Compound	System	Method	Remark	Result
amorphous-phase HfSiO4	reaction Si-O + CH3OH → Si-OCH3 + H-O of one molecule with one Si-O bond, at one 1.63 Å bond picked as typical, with the attacked Si bonded to 4 O, and the leaving O to 1 Si and 1 Hf at an angle of 137° to the bond	transition-state theory on r2SCAN+rVV10	not checked against measurements; a learned potential made the glass; other bonds change too; the search is unsure in glasses with a metal; the highest of 2 saddles; the attacked bond doesn't fully break; a higher saddle may lie on the way; no tunnelling or back reaction	log10 of the rate per bond in s⁻¹ (in equilibrium with the gas at 1 bar, 400 °C) -13.3; log10 of the rate per bond in s⁻¹ (in equilibrium with the gas at 1 bar, 900 °C) -6.6
amorphous La2Si2O7	reaction Si-O + H2 → Si-H + H-O of one molecule with one Si-O bond, at one 1.64 Å bond picked for a low product, with the attacked Si bonded to 4 O, and the leaving O to 1 Si and 2 La at angles of 96° and 108° to the bond	transition-state theory on r2SCAN+rVV10	not checked against measurements; a learned potential made the glass; other bonds change too; the search is unsure in glasses with a metal; the highest of 3 saddles; a higher saddle may lie on the way; no tunnelling or back reaction	log10 of the rate per bond in s⁻¹ (in equilibrium with the gas at 1 bar, 400 °C) -4.6; log10 of the rate per bond in s⁻¹ (in equilibrium with the gas at 1 bar, 900 °C) 0.1
amorphous-phase Ta3N5	reaction Ta-N + CH3OH → Ta-OCH3 + H-N of one molecule with one Ta-N bond, at one 1.98 Å bond picked for a low transition state, with the attacked Ta bonded to 5 N, and the leaving N to 3 Ta at angles of 95° and 159° to the bond	transition-state theory on r2SCAN+rVV10	not checked against measurements; a learned potential made the glass; other bonds change too; the search is unsure in glasses with a metal; the attacked bond doesn't fully break; no tunnelling or back reaction	log10 of the rate per bond in s⁻¹ (in equilibrium with the gas at 1 bar, 400 °C) -5.0; log10 of the rate per bond in s⁻¹ (in equilibrium with the gas at 1 bar, 900 °C) -1.4
amorphous Si2N2O	reaction Si-N + CH3OH → Si-OCH3 + H-N of one molecule with one Si-N bond, at one 1.69 Å bond picked as typical, with the attacked Si bonded to 1 O and 3 N, and the leaving N to 3 Si at angles of 90° and 156° to the bond	transition-state theory on r2SCAN+rVV10	not checked against measurements; a learned potential made the glass; other bonds change too; may be several orders of magnitude too high; the attacked bond doesn't fully break; no tunnelling or back reaction	log10 of the rate per bond in s⁻¹ (in equilibrium with the gas at 1 bar, 25 °C) -52.0